crystal & symmetry & case & functional & computed electronic band gap [eV] \\
\hline
Au8Ag3Al2 & Cmmm & - & HSE06 hybrid DFT & 0.00 \\
MgAg$_{2}$Cu & I$\bar{4}$m2 & (100) surface, 5.9 Å thin film & DFT (PBEsol) & 0.00 \\